Simulation summary

| Crystal | Symmetry | Case | Functional | Result |
|---|---|---|---|---|
| Ba$_7$TiN$_6$ | Pbcn | - | HSE06 | calculated direct gap E$_g$^dir 2.07 eV |
| sulvanite-type Cu$_3$TaS$_4$ | P$\bar{4}$3m | - | a fit to the RPA's screening (on r2SCAN's bands) | screening wave vector 1.27 Å⁻¹ |
| CdBe$_2$Se$_3$ | Cmc2$_1$ | temperature: 900, bands: hse06, carriers: electrons, doping: 19 | phonons at Γ and the response to a field (r2SCAN+rVV10) | relative permittivity ε$_r$ (static, AMSET input) 8.9; effective polar-mode energy E$_{po}$ 34 meV |
| Ni$_{11}$NbO$_8$(BO$_3$)$_4$ | C2/c | - | r2SCAN+U | V/N 9.4 Å³ per atom |
| SrTi$_2$Nb$_2$O$_6$ | P4/mmm | - | HSE06 | E$_f$ -2.72 eV per atom |
| HfTeSe$_4$ | P2/m | (100) slab | r2SCAN+rVV10 | E$_{vac}$ − E$_{VBM}$ 5.76 eV |
| Mg$_3$Te$_2$Se | Cc | - | an independent-particle absorption spectrum (r2SCAN, shifted to G0W0's gap) | calculated absorption onset relative to the band gap 0.08 eV |
| lithiated spinel LiTiO$_2$ | - | - | Meep, on r2SCAN | contrast for dense lines and spaces on the mask 99.5 %; mask-induced best-focus difference between two pitches 15.4 nm |
| Ba3Sn2O7 | I4/mmm | - | TASK | TASK-calculated energy separation between the lowest direct gap and the fundamental gap 0.32 eV |
| ThPd5Ag2 | I4/mmm | - | r2SCAN+rVV10 | compression modulus 150 GPa |
| Cs$_2$VCl$_6$ | Fm$\bar{3}$m | - | Meep, on r2SCAN with the gap of HSE06 | 193 nm extinction ratio as a wire-grid polarizer 15.0 dB; transmission of the wire grid at 193 nm 36 % |
| Y$_2$Ni$_2$Sn | Immm | (112) slab, no spin | PBEsol | E$_{vac}$ − E$_F$ 3.69 eV |